r2SCAN+U gives LaV(PO4)2 [#12] an electrons per atom (filled shells, La 5d) of 1.0, a band centre from the valence band top (filled shells, La 5d) of -4.26 eV, an electrons per atom (filled shells, La 4f) of 0.2, a band centre from the valence band top (filled shells, La 4f) of -3.10 eV, an electrons per atom (filled shells, V 3d) of 3.0 and a band centre from the valence band top (filled shells, V 3d) of -2.32 eV.
r2SCAN+rVV10 predicts that NaYbP2S6 [P-1] has an electrons per atom (filled shells, Yb 5d) of 1.5, an electrons per atom (filled shells, Yb 4f) of 13.5, a band centre from the Fermi level (filled shells, Yb 4f) of -0.43 eV, an electrons per atom (filled shells, P 3p) of 2.9, an electrons per atom (filled shells, S 3p) of 4.5 and a band centre from the Fermi level (filled shells, S 3p) of -4.20 eV.
r2SCAN+rVV10 gives C3H19NNa2O12P2 [P-1] an electrons per atom (filled shells, C 2p) of 2.9, a band centre from the valence band top (filled shells, C 2p) of -5.13 eV, an electrons per atom (filled shells, P 3p) of 1.3, a band centre from the valence band top (filled shells, P 3p) of -5.19 eV, an electrons per atom (filled shells, O 2p) of 5.0 and a band centre from the valence band top (filled shells, O 2p) of -3.56 eV.
r2SCAN+U gives Ba2MgPuO6 [#225] an electrons per atom (filled shells, Ba 5p) of 5.9, a band centre from the valence band top (filled shells, Ba 5p) of -11.30 eV, an electrons per atom (filled shells, Pu 6d) of 1.8, a band centre from the valence band top (filled shells, Pu 6d) of -3.59 eV, an electrons per atom (filled shells, Pu 5f) of 4.7 and a band centre from the valence band top (filled shells, Pu 5f) of -2.20 eV.